Formula, Symmetry, Case, Method, Remark, Result, experimental value
3C-carborundum (1 1 0), F-43m, "4.6 Å film, hydrogen-capped", PBE, -, surface energy referenced to the bulk and molecular H2 -0.083 J/m^2, -
tetragonal Mn2BaSb2, I4/mmm, "point defect Sr_Ba, 1 in 5", PET-OMat-S (machine-learned potential), doubtful: it relaxed to a cell whose proportions differ from the given one's by over 8%, energy of substitution 0.32 eV, -
Y2ScInN4, R-3m, "(11-20) surface, 5.0 Å film", LDA, -, E_surf 2.59 J/m^2, -
trigonal NbTaC, P3m1, -, PBEsol, doubtful, average vF 3.204 10⁵ m/s, -
tetragonal ZnNiCaP2 (1 0 0), I-4m2, 7.7 Å film, PBE, doubtful, D(E) averaged from about 0.2 eV below to about 0.2 eV above EF 0.494 states/eV per atom, -
Ga7AlAs8, Pm, "N substituting for As (site 1 of 6), 1 in 16", LDA, doubtful: it includes the strain energy of another functional's geometry, energy of substitution 0.39 eV, -
wurtzite zinc(II) sulfide (11-20), P6_3mc, 7.6 Å film, LDA, -, computed min. direct gap 2.603 eV, "bulk ZnS (2H, P63mc): band gap 3.91 eV (2 K, gap at Gamma)"
orthorhombic ordered Ge0.25Si0.75, Amm2, "point defect As_Ge, under +0.75% of biaxial strain in the (11-20) plane, 1 in 8", LDA, doubtful: it includes the strain energy of another functional's geometry, energy of substitution 0.34 eV, -
VReB4, P-6m2, -, PBEsol, -, V/N 8.8 Å³/atom, -
WGeSi, Cmcm, "(010) surface, 16.1 Å film", PBE, -, work function Φ 4.30 eV, -
H4NF, P63mc, "C substituting for N, 1 in 6", r²SCAN, -, computed largest Eg near the Fermi energy 3.029 eV; computed gap between the highest occupied and lowest unoccupied levels 3.029 eV, -
trigonal Pd2Rh (0001), P-3m1, 6.7 Å film, r²SCAN, doubtful: it includes the strain energy of another functional's geometry, E_surf 1.54 J/m^2, -
monoclinic ordered Hf0.5Ti0.5O2 (0 0 1), P2_1, 10.1 Å film, PBE, -, EA 1.78 eV, -
Ga3PAsSb, P3m1, "(11-20) surface, 8.0 Å film", LDA, -, E_vac − E_VBM 5.05 eV, -
cubic aluminium antimonide (1 1 0), -, 11.0 Å film, r²SCAN, -, EA 4.26 eV, "electron affinity 3.65 eV (single crystal, (110) face, photoelectric threshold minus gap)"
PaSO, F-43m, -, LDA, doubtful: it includes the strain energy of another functional's geometry, mixing energy relative to PaO2 and PaS2 in the Fm-3m structure 521.8 meV per atom, -
monoclinic ordered Sn0.375Si0.125Ge0.5, Cm, "point defect Sn_Si⁰, under -0.5% of biaxial strain in the (11-20) plane (on the ordered crystal's own axes), 32-atom cell, from the pure elements", LDA, doubtful: it includes the strain energy of another functional's geometry, ΔEf -0.57 eV, -
trigonal Sn2AuNi (11-20), P-3m1, 4.2 Å film, MACE-MPA-0 (machine-learned potential), -, E_surf 0.71 J/m^2, -
monoclinic Nb2ScLaO8, Cm, -, PBEsol, -, formation energy per atom -3.14 eV atom⁻¹, -
cubic zirconium, Fm-3m, -, PBEsol, -, D(E) averaged from about 0.2 eV below to about 0.2 eV above EF 1.428 states/eV per atom; average vF 5.079 10⁵ m/s, -
orthorhombic ordered GeS0.5Se0.5, Pmc2_1, "ultrathin sheet, 4 layers", HSE06@PBE, doubtful, EA 3.28 eV, -
monoclinic Ta2Y5LaO14, C2/m, -, PBEsol, -, formation energy per atom -3.52 eV atom⁻¹, -
Zr2WTiSe8, C2/m, -, rev-vdW-DF2, -, V/N 22.7 Å³/atom, -
cubic CdLi, Fd-3m, "point defect Ga_Li, 1 in 16", LDA, -, energy of substitution 0.32 eV, -
TiTaAl4, Amm2, "neutral Al vacancy (site 3 of 4), 36-atom cell", PBE, -, D(E) averaged from about 0.4 eV below to about 0.4 eV above EF 0.448 states/eV per atom, -
orthorhombic Al2ScLaO6, Imm2, "point defect Sc_La⁰, 40-atom cell", PBE, -, mean outward displacement of first-shell atoms from the defect site -0.214 angstrom; maximum atomic displacement in the host lattice 0.373 angstrom, -
rhombohedral Pt3AlLa2, R-3m, -, PET-OMat-S (machine-learned potential), -, incompressibility 118 GPa, -
rhombohedral SnInAu (11-20), R-3m, 9.3 Å film, PBEsol, -, mean nearest-neighbour (NN) spacing 2.792 angstrom; film thickness measured between the outermost atomic centers 7.157 angstrom; shortest interatomic distance 2.733 angstrom, -
WC-type niobium(III) nitride, -, "point defect V_Nb⁰, 36-atom cell, N-rich", PET-MAD-S 1.6 (machine-learned potential), -, ΔEf 0.15 eV, -
θ-Al2Cu, I4/mcm, "(101) surface, 5.6 Å film", PBEsol, -, D(E) averaged from about 0.2 eV below to about 0.2 eV above EF 0.323 states/eV per atom, -
tetragonal NbTaMgO6 (1 0 0), P-42_1m, 7.1 Å film, PBEsol, -, mean nearest-neighbour (NN) spacing 1.909 angstrom; film thickness measured between the outermost atomic centers 6.807 angstrom; shortest interatomic distance 1.796 angstrom, -
ScInN2, C2/m, -, PBEsol, -, formation energy per atom -0.93 eV atom⁻¹, -